Simulation summary

| Formula | Symmetry | Functional | Mean electron mass [electron masses] |
|---|---|---|---|
| CeOS | P4/nmm | r2SCAN | 7.50 |
| Na₃InP₂O₈ | P2₁/c, #14 | r2SCAN | 0.53 |
| VCs₂Cl₅F | I4mm, #107 | r2SCAN+U+rVV10 | 14.00 |
| SrCa2AsCl3 | P4/mmm | r2SCAN+rVV10 | 0.55 |
| SnMn₂K₃Br₉ | P-3m1, #164 | r2SCAN+U+rVV10 | 0.36 |
| NpCaTl₂S₄ | P2/m, #10 | r2SCAN+rVV10 | 4.00 |
| TbK₂IO₆ | Fm-3m, #225 | r2SCAN | 0.52 |
| AuFrSiS₃ | C2/m, #12 | r2SCAN+rVV10 | 0.50 |